compound & system & functional & remark & log10 θ$_{eq}$ of the intact molecule at 250 °C, neglecting reactions \\
\hline
amorphous Si$_3$N$_4$ with surface densities of 4.3 NH$_2$ and 4.3 NH per nm² & (tert-butyl)(dimethylamino)dimethylsilane adsorbed, A = 1.16 nm², P = 10 Pa & transition-state theory on r²SCAN+rVV10 & not checked against measurements; one patch of a glass that a learned potential made; the slab has a lower form & -8.3 \\
a-SiO$_2$ slab with 4.1 surface OH per nm² & tetrakis(dimethylamido)hafnium adsorbed on a full inhibitor layer of CF3COOH (bound by CF3COOH + OH* → C2O2F3* + H2O; 3.4 per nm²), less one molecule per cell,, A = 1.45 nm², P = 10 Pa & transition-state theory on HSE06-D3(BJ)//r²SCAN+rVV10 & not checked against measurements; one patch of a glass that a learned potential made; the slab has a lower form; with estimated vibrations & -9.6 \\
bare Ru(0001) & tetrakis(tert-butoxo)hafnium adsorbed on a full inhibitor layer of trimethoxy(propyl)silane (bound by Si(nPr)(OMe)3 → SiC6H15O3* + ½ H2; 1.9 per nm²), 1.57 nm² cell, gas at 10 Pa & transition-state theory on rev-vdW-DF2//r²SCAN+rVV10 & not checked against measurements; with estimated vibrations & -9.9 \\
clean (110) facet of Mo & bis(ethylbenzene)molybdenum adsorbed on a full inhibitor layer of butanal (bound by butanal → C4H7O* + ½ H2; 5.9 per nm²), less one molecule per cell,, A = 1.54 nm², P = 10 Pa & transition-state theory on rev-vdW-DF2//r²SCAN+rVV10 & not checked against measurements; with estimated vibrations & -10.1 \\
amorphous Al2O3 with 7.2 OH per nm² & butylphosphonic acid adsorbed, 1.11 nm² cell, gas at 10 Pa & transition-state theory on ωB97M-V//r²SCAN+rVV10 & not checked against measurements; one patch of a glass that a learned potential made; the slab has a lower form & 0.0 \\
bare TiN(100) & (1-ethyl-1,4-cyclohexadiene)(ethylbenzene)ruthenium adsorbed on a full inhibitor layer of ethanol (bound by EtOH → C2H5O* + ½ H2; 6.7 per nm²), less one molecule per cell,, 1.78 nm² cell, gas at 10 Pa & transition-state theory on optB88-vdW//r²SCAN+rVV10 & not checked against measurements; its electronic state is in doubt; with estimated vibrations & -6.7 \\
bare W(110) & Mo(CO)6 adsorbed on a full inhibitor layer of benzaldehyde (bound by benzaldehyde → C7H5O* + ½ H2; 2.0 per nm²), less one molecule per cell,, 1.48 nm² cell, gas at 10 Pa & transition-state theory on optB88-vdW//r²SCAN+rVV10 & not checked against measurements; the adsorbed molecule has taken so much charge that it has all but reacted; with estimated vibrations & 0.0 \\
clean (111) facet of Cu & tetrakis(dimethylamido)hafnium adsorbed on a full inhibitor layer of butyl(dimethylamino)dimethylsilane (bound by SiMe2(nBu)(NMe2) → SiC8H20N* + ½ H2; 1.3 per nm²), A = 1.48 nm², P = 10 Pa & transition-state theory on rev-vdW-DF2//r²SCAN+rVV10 & not checked against measurements; with estimated vibrations & -8.9 \\